Within DFT (r2SCAN), C on Al's site next to Zn on Al's site in alpha-Al2O3 [R-3c] (in its lowest form at each charge) (remark: the supercell may bias an open shell's anisotropy; not checked against measurements) is found to have a linear strain dependence of the formation energy under in-plane biaxial tension on (001), defect charge +1, Fermi level pinned at the valence band edge of 37 meV/%, a strain derivative of the defect formation energy for uniaxial stress along [100] (tensile strain positive), charge state +1, E_F at the VBM, minimum over defect orientations of 9 meV/% and a max. dE_f/dε over orientations (uniaxial stress ∥ [100], tensile ε > 0, q = +1, E_F = E_VBM) of 19 meV/%.
N on O's site next to P on Ge's site in alpha-quartz GeO2 [P3121] (in its lowest form at each charge) was studied in hybrid DFT (HSE06) (remark: the pair may not be bound; the supercell may bias an open shell's anisotropy; not checked against measurements), where its linear strain dependence of the formation energy under in-plane biaxial tension on (001), defect charge +1, Fermi level pinned at the valence band edge equals 37 meV/%, its strain derivative of the defect formation energy for uniaxial stress along [100] (tensile strain positive), charge state +1, E_F at the VBM, minimum over defect orientations equals 3 meV/% and its max. dE_f/dε over orientations (uniaxial stress ∥ [100], tensile ε > 0, q = +1, E_F = E_VBM) equals 28 meV/%.
Within DD-r²SCAN, S on O's site next to interstitial F in alpha-quartz SiO2 [P3221] (in its lowest form at each charge) (remark: the supercell may bias an open shell's anisotropy; not checked against measurements) is found to have a slope of the defect formation energy versus biaxial strain in the (001) plane (tensile positive) for charge state 0 of -204 meV/%, a strain sensitivity of the defect formation energy under [100] uniaxial tensile stress, signed minimum over orientations (q = 0) of -112 meV/% and a highest slope of formation energy vs. tensile strain among defect orientations, uniaxial stress along [100], charge 0 of -43 meV/%.
The N–N complex (NO–NO) in monoclinic HfO₂ (lowest-energy configuration for each charge state) was studied in hybrid DFT (HSE06) (remark: not checked against measurements), where its linear strain dependence of the formation energy under in-plane biaxial tension on (001), defect charge +4, Fermi level pinned at the valence band edge equals -82 meV/% and its dE^f/dε under [100] uniaxial tension, charge state +4, E_F = E_V equals 53 meV/%.
Within hybrid DFT (HSE06), the N–Ti complex (NO–TiIn) in bixbyite In₂O₃ [Ia3̄] (lowest-energy configuration for each charge state) (remark: the supercell may bias an open shell's anisotropy; not checked against measurements) is found to have a lower bound over defect orientations of the formation energy change per unit tensile biaxial strain in the (001) plane, charge +3, Fermi level at VBM of -84 meV/%, a max. slope of formation energy vs. (001) biaxial tensile strain across orientational variants of the defect, q = +3, E_F = VBM of 25 meV/%, a strain derivative of the defect formation energy for uniaxial stress along [110] (tensile strain positive), charge state +3, E_F at the VBM, minimum over defect orientations of -34 meV/% and a max. dE_f/dε over orientations (uniaxial stress ∥ [110], tensile ε > 0, q = +3, E_F = E_VBM) of 21 meV/%.
The La–vacancy complex (LaHf–VO) in HfZrO₄ [Pc] (ordered phase of the alloy, minimum-energy defect configuration at each q) was studied in DD-r²SCAN (remark: the supercell may bias an open shell's anisotropy; not checked against measurements), where its slope of the defect formation energy versus biaxial strain in the (001) plane (tensile positive) for charge state 0 equals -163 meV/% and its formation energy change per unit tensile strain under [100] uniaxial stress, defect charge 0 equals -58 meV/%.
Sr on La's site in rhombohedral LaAlO3 [R-3c] (in its lowest form at each charge) was studied in DD-r²SCAN (remark: rough, as the host's stress is far from linear; the supercell may bias an open shell's anisotropy; not checked against measurements), where its slope of the defect formation energy versus biaxial strain in the (001) plane (tensile positive) for charge state 0 equals -8 meV/%, its strain sensitivity of the defect formation energy under [100] uniaxial tensile stress, signed minimum over orientations (q = 0) equals -49 meV/% and its highest slope of formation energy vs. tensile strain among defect orientations, uniaxial stress along [100], charge 0 equals 30 meV/%.